According to HSE06 hybrid DFT, TlNdSe2 [R-3m] has an undoped Seebeck coefficient at 900 K in the density-of-states scattering model of 893 μV/K. At the r2SCAN with spin–orbit coupling level, Hg2SnSiAs4 [I-4] (remark: The undoped crystal's own electrons and holes change the coefficient by 10 μV/K or more up to 10¹⁹ per cm³ at 300 K, up to 10²⁰ at 600 K and up to 10²⁰ at 900 K, and the second set's often at heavier doping and lower temperature too. Those values, of which some even have their sign reversed, hang on the gap, and on giving electrons and holes the same relaxation time. r2SCAN usually makes a gap too narrow) shows an undoped Seebeck coefficient at room temperature in the density-of-states scattering model of -94 μV/K, an undoped Seebeck coefficient at 600 K in the density-of-states scattering model of -62 μV/K and an undoped Seebeck coefficient at 900 K in the density-of-states scattering model of -47 μV/K. At the r2SCAN with spin–orbit coupling level, Ba3AsN [P63/mmc] (remark: The undoped crystal's own electrons and holes change the coefficient by 10 μV/K or more up to 10¹⁸ per cm³ at 900 K, and the second set's often at heavier doping and lower temperature too. Those values hang on the gap, and on giving electrons and holes the same relaxation time. r2SCAN usually makes a gap too narrow. HSE06 gives these bands a gap of 1.40 eV) shows an undoped Seebeck coefficient at 600 K in the density-of-states scattering model of 436 μV/K and an undoped Seebeck coefficient at 900 K in the density-of-states scattering model of 204 μV/K. At the r2SCAN with spin–orbit coupling level, MgCd2O3 [Cmc21] (remark: The undoped crystal's own electrons and holes change the coefficient by 10 μV/K or more up to 10¹⁸ per cm³ at 900 K, and the second set's often at heavier doping and lower temperature too. Those values hang on the gap, and on giving electrons and holes the same relaxation time. r2SCAN usually makes a gap too narrow. HSE06 gives these bands a gap of 2.27 eV) shows an undoped Seebeck coefficient at 900 K in the density-of-states scattering model of -669 μV/K. At the r2SCAN with spin–orbit coupling level, Sr4Cu2O7 [P21/c] (remark: The undoped crystal's own electrons and holes change the coefficient by 10 μV/K or more up to 10¹⁹ per cm³ at 900 K, and the second set's often at heavier doping and lower temperature too. Those values hang on the gap, and on giving electrons and holes the same relaxation time. r2SCAN usually makes a gap too narrow. HSE06 gives these bands a gap of 2.18 eV) shows an undoped Seebeck coefficient at 600 K in the density-of-states scattering model of 479 μV/K and an undoped Seebeck coefficient at 900 K in the density-of-states scattering model of 232 μV/K. According to r2SCAN with spin–orbit coupling, Cu3PS4 [Pmn21] (remark: The undoped crystal's own electrons and holes change the coefficient by 10 μV/K or more up to 10¹⁸ per cm³ at 900 K, and the second set's often at heavier doping and lower temperature too. Those values hang on the gap, and on giving electrons and holes the same relaxation time. r2SCAN usually makes a gap too narrow. HSE06 gives these bands a gap of 2.24 eV) has an undoped Seebeck coefficient at 900 K in the density-of-states scattering model of -104 μV/K. At the r2SCAN with spin–orbit coupling level, CdZnTe2 [I-42d] shows an undoped Seebeck coefficient at 900 K in the density-of-states scattering model of -683 μV/K. At the HSE06 with spin–orbit coupling level, Sc2Ir5SiB2 [P4/mbm] shows an undoped Seebeck coefficient at room temperature in the density-of-states scattering model of -19 μV/K, an undoped Seebeck coefficient at 600 K in the density-of-states scattering model of -35 μV/K and an undoped Seebeck coefficient at 900 K in the density-of-states scattering model of -47 μV/K.